When a Hf atom (in BCl3HHfO2; bonded to 2 O and 3 Cl, and to O of the surface) of the adsorbed product of the step B-O-H* + HfCl4 → B-O-HfCl3* + HCl (earlier: BCl3 binds at O-H and loses Cl as HCl, then H2O replaces the grafted group's Cl with OH, releasing HCl (twice)) on α-cristobalite SiO2(101) slab with single (Q3) silanols at a coverage of 4.9 nm⁻² (adsorbate coverage of 0.61 per nm²) is calculated with PBEsol ΔSCF on r2SCAN+rVV10 geometries (remark: its lab check passed, but had no case like this; its calibration, in a metal, may not carry over; the product may have lower forms; less sure for a transition metal in a compound), the core-level Hf 4f7/2 binding energy (from the vacuum level of the adsorbate-free surface, calibrated to one measured line) is 22.55 eV.
When a surface Hf atom (bonded to 5 O; 0.8 Å below the surface's top heavy atom) of clean amorphous HfO2 surface is calculated with r2SCAN ΔSCF on r2SCAN+rVV10 geometries (remark: its lab check passed, but had no case like this; one small patch, and a learned potential made the glass; its calibration, in a metal, may not carry over; less sure for a transition metal in a compound), the core-level Hf 4f7/2 binding energy (from the vacuum level, calibrated to one measured line) is 21.31 eV.
We ran PBEsol ΔSCF on r2SCAN+rVV10 geometries on a Hf atom (bonded to 4 Br, and to 3 O of the surface) of intact adsorbed HfBr4 on hydroxyl-covered (0001) face of alpha-Al2O3 bearing 15.3 bridged OH groups per square nanometre (adsorbate coverage of 0.73 per nm²) (remark: its lab check passed, but had no case like this; its calibration, in a metal, may not carry over; less sure for a transition metal in a compound) and found that its core-level Hf 4f7/2 binding energy (from the vacuum level of the adsorbate-free surface, calibrated to one measured line) is 20.91 eV.
When a Hf atom (bonded to 4 O, and to N of the surface) of intact adsorbed Hf(OiPr)4 on β-Si3N4(0001) termination carrying 6.0 NH2 + 6.0 NH per nm² (adsorbate coverage of 0.67 per nm²) is calculated with HSE06 ΔSCF on r2SCAN+rVV10 geometries (remark: its lab check passed, but had no case like this; its calibration, in a metal, may not carry over; less sure for a transition metal in a compound), the core-level Hf 4f7/2 binding energy (from the vacuum level of the adsorbate-free surface, calibrated to one measured line) is 20.05 eV.
When a Hf atom (bonded to 4 O, and to Ru of the surface) of intact adsorbed Hf(OMe)4 on bare Ru(0001) (coverage 0.99 per nm²) is calculated with PBEsol ΔSCF on r2SCAN+rVV10 geometries (remark: its lab check passed, but had no case like this; its calibration, in a metal, may not carry over; less sure for a transition metal in a compound), the core-level Hf 4f7/2 binding energy (from the Fermi level, calibrated to one measured line) is 15.00 eV.
When a Hf atom (in C4H12HfO4; bonded to 4 O, and to Ge of the surface) of reacted Hf(OMe)4 (inserted into a surface Ge-Si bond) on Si0.5Ge0.5(100)-(2×1), with one H on each dimer atom (coverage 0.82 per nm²) is calculated with HSE06 ΔSCF on r2SCAN+rVV10 geometries (remark: its lab check passed, but had no case like this; one random arrangement of the alloy; its calibration, in a metal, may not carry over; other products may be lower; less sure for a transition metal in a compound), the core-level Hf 4f7/2 binding energy (from the vacuum level of the adsorbate-free surface, calibrated to one measured line) is 20.76 eV.
We ran PBEsol ΔSCF on r2SCAN+rVV10 geometries on a Hf atom (bonded to 3 N and 5 C) of intact adsorbed HfCp(NMe2)3 on clean CoSi2(111) with the surface stacking sequence Si/Co/Si (adsorbate coverage of 0.91 per nm²) (remark: its lab check passed, but had no case like this; its calibration, in a metal, may not carry over; less sure for a transition metal in a compound) and found that its core-level Hf 4f7/2 binding energy (from the Fermi level, calibrated to one measured line) is 16.33 eV.
We ran PBEsol ΔSCF on r2SCAN+rVV10 geometries on a Hf atom (bonded to 4 I, and to O of the surface) of intact adsorbed HfI4 on OH/H-terminated Si(100)-(2×1) (one of each per dimer, all OH on the same side of the dimer row) (adsorbate coverage of 0.85 per nm²) (remark: its lab check passed, but had no case like this; its calibration, in a metal, may not carry over; less sure, as electrons probably drifted into a level that the hole pulls down; less sure for a transition metal in a compound) and found that its core-level Hf 4f7/2 binding energy (from the vacuum level of the adsorbate-free surface, calibrated to one measured line) is 21.19 eV.
When a Hf atom (bonded to 4 F, and to 3 O of the surface) of intact adsorbed HfF4 on (0001) face of SiC (4H polytype) bearing one OH per uppermost Si atom (adsorbate coverage of 1.02 per nm²) is calculated with HSE06 ΔSCF on r2SCAN+rVV10 geometries (remark: its lab check passed, but had no case like this; an idealized termination; its calibration, in a metal, may not carry over; less sure for a transition metal in a compound), the core-level Hf 4f7/2 binding energy (from the vacuum level of the adsorbate-free surface, calibrated to one measured line) is 22.04 eV.